DFT results

Calculations on Bi on Ge's site in zinc-blende GeSi (F-43m) (ordered model, charge +1, no free-carrier scattering, 1e20 defects/cm³) with HSE06 (partly with r2SCAN force constants) + T-matrix and Boltzmann transport (remark: the same calculation in r2SCAN missed its lab check on dopants that give free carriers; the real, disordered material conducts heat much less well) yield a lattice thermal conductivity κ$_{L}$ at 300 K for a boundary mean free path of 20 nm of 8.25 W/mK, a lattice thermal conductivity κ$_{L}$ at 300 K for a boundary mean free path of 100 nm of 16.7 W/mK and a lattice thermal conductivity κ$_{L}$ at 300 K for a boundary mean free path of 1000 nm of 27.1 W/mK.
With HSE06-D3(BJ)//r2SCAN+rVV10, we obtain for the reaction O-Sn(NMe2)3* → O-Sn(NMe2)(NMeCH2)* + HNMe2 (hydrogen transfer between ligands; following O-H* + Sn(NMe2)4 → O-Sn(NMe2)3* + HNMe2; the grafted Sn is bonded to one O of the surface) on hydroxylated α-cristobalite SiO$_{2}$(101) with 4.9 single silanols per nm² (1.63 nm² slab cell) (remark: not checked against measurements; other bonds change too) a ΔE$_{rxn}$ (separated products) of -0.09 eV, a ΔE$_{rxn}$ (adsorbed products, before desorption) of -0.18 eV and an energy needed to release the adsorbed product into the gas phase of 0.09 eV.